Computed values

Mg<sub>2</sub>Ag<sub>2</sub>SbAs in P-4m2
functional: DFT (LDA)
remark: doubtful: it includes the strain energy of another functional's geometry
ΔH<sub>mix</sub> relative to MgAgSb (F-43m) and MgAgAs (F-43m): 14.69 meV atom⁻¹